gallium nitride, substitutional Ni on the Ga site, charge -1, spin 1, about C1 symmetry, nucleus: Ga with 4 N at 1.90 to 1.96 Å, 3.21 Å from the atom with the most spin / HSE06 (remark: the isotropic part lacks core polarization) / gallium-69 contact hyperfine constant -9.70 MHz / Ga-69 dipolar hyperfine constant A_dip (A∥ = A_iso + 2A_dip) 0.65 MHz
monoclinic gallium(III) oxide, vacancy on the Ga sublattice neighboring interstitial H, charge -1, spin 1/2, on the Ga site with 4 O at a mean 1.84 Å, about Cs symmetry, nucleus: Ga with 4 O at 1.83 to 1.87 Å, 3.24 Å from the atom with the most spin, mean of 2 alike / DD-PBE0 on HSE06 geometries (remark: the isotropic part lacks core polarization) / gallium-69 contact hyperfine constant -3.02 MHz / Ga-69 dipolar hyperfine constant A_dip (A∥ = A_iso + 2A_dip) 0.42 MHz